DFT results

delta-Pd2Al3, +2% uniaxial strain along [1-100] | WC | density of states within about 0.2 eV of the Fermi level: 0.237 states/eV per atom
Nb5Mn4Ru [P4/mmm], +3% biaxial strain in the (001) plane | DFT (r2SCAN) (remark: doubtful: the average over energy may be far from the value at the Fermi level itself, and can even change the other way) | density of states within about 0.2 eV of the Fermi level: 0.441 states/eV per atom
Sn2TiTe2Se4 [C2/m], -2% biaxial strain in the (001) plane | r2SCAN+rVV10 | density of states within about 0.2 eV of the Fermi level: 0.374 states/eV per atom | energy relative to the unstrained cell: 6.043 meV/atom | mean in-plane stress, positive in tension: -1.745 GPa
Al2B3N3P2 [I-4m2] | vdW-DF-cx | density of states within about 0.2 eV of the Fermi level: 0.244 states/eV per atom
KSmSe2 [R-3m] | DFT-PBEsol | density of states within about 0.2 eV of the Fermi level: 2.278 states/eV per atom | mean Fermi velocity: 0.528 10⁵ m/s | spin polarisation near the Fermi level: 99.98 % | largest spin moment on one atom: 5.205 μB
Hf3Zr3PtSb2 [P-62m], +1% biaxial strain in the (11-20) plane, other dimensions held | DFT (r2SCAN) | density of states within about 0.2 eV of the Fermi level: 0.582 states/eV per atom | energy relative to the unstrained cell: 3.889 meV/atom | mean in-plane stress, positive in tension: 2.833 GPa
NdAlH6 [R-3m] | DFT-PBEsol (remark: not the ground state) | density of states within about 0.2 eV of the Fermi level: 0.967 states/eV per atom | spin polarisation near the Fermi level: 100 % | largest spin moment on one atom: 2.851 μB
Sc5Co4In [P4/mmm] | DFT-PBEsol (remark: doubtful) | density of states within about 0.2 eV of the Fermi level: 0.492 states/eV per atom | spin polarisation near the Fermi level: 29.07 %